Calculated properties

La$_2$MgNi$_9$ (space group R3m) / r2SCAN meta-GGA / K$_0$ 129 GPa
CuZn$_3$Te$_4$ (space group P$\bar{4}$3m) / r2SCAN+rVV10 / K$_0$ 54 GPa
Ni$_2$GaSbO$_6$ (space group R3) / r2SCAN+U / K$_0$ 203 GPa
MnCoGa (space group P4/mmm) / r2SCAN meta-GGA / K$_0$ 123 GPa
Mn5OF11 (space group P1) / r2SCAN+U / K$_0$ 31 GPa
Mg3HgO4 (space group Pm-3m) / r2SCAN+rVV10 / K$_0$ 157 GPa
LaNi2Si (space group Cmcm) / r2SCAN meta-GGA / K$_0$ 112 GPa
LaCo$_2$Ge$_2$ (space group I4/mmm) / r2SCAN meta-GGA / K$_0$ 105 GPa